Calculations on the reaction HBr(g) → HBr(surface, split or whole) on rearranged form of bare monoclinic HfO2(001), after adsorbing 2.8 HBr per nm² (1.05 nm² cell) with RPBE//r²SCAN+rVV10 (remark: not checked against measurements) yield an average reaction energy from zero to this coverage of -1.17 eV and a mean energy change of the reaction on going from 0.9 nm⁻² to this coverage of -0.80 eV. With r²SCAN+rVV10, we obtain for the reaction O(g) → O(surface) on initially unpassivated rhodium (100) surface with oxygen adsorbed to an areal density of 27.9 atoms/nm² (lateral cell area of 1.15 nm²) (remark: this method missed its lab check; a rebuilt layer, which a real surface needn't reach; its electronic state is in doubt) an average reaction energy from zero to this coverage of -4.43 eV.